Calculated properties

LaCo2B6 (Immm) | r²SCAN | smallest boron–boron separation d_min 1.73 Å | Co–B nearest-neighbor distance 2.08 Å | La–B nearest-neighbor distance 2.80 Å
Mg2Zr2Zn (I4/mmm) | r²SCAN | Zr–Zn nearest-neighbor distance 2.89 Å | smallest magnesium–magnesium separation d_min 3.11 Å
Ta4MnFe3 (P4/mmm) | r²SCAN | real part ε1 of the complex permittivity for 633 nm light 11 | imaginary part of the relative permittivity at 633 nm 28
Cs2PdF6 (Fm-3m) | r²SCAN | E_hull 0.0 meV/atom | cohesive energy Ec 3.55 eV atom⁻¹ | mass density 4.41 g/cm^3
C10H12N6O4S2 (P-1) | r2SCAN+rVV10 | computed lowest direct bandgap 3.57 eV
C13H10N2O3 (P-1) | r2SCAN+rVV10 | occupation n_2p per N atom 3.6 | band center ε_2p − E_VBM of occupied N states -4.50 eV
SrSc4O6 (Cmcm) | r²SCAN | resistivity × MFP, worst axis 103 ×10⁻¹⁶ Ω m²
Hf3Zr2Sn (Cmmm) | r²SCAN | ε2^inter(0.5 eV) 78 | ε2^inter(0.75 eV) 63 | ε2^inter(1 eV) 49 | ε2^inter(1.25 eV) 38 | ε2^inter(1.5 eV) 28 | ε2^inter(2 eV) 16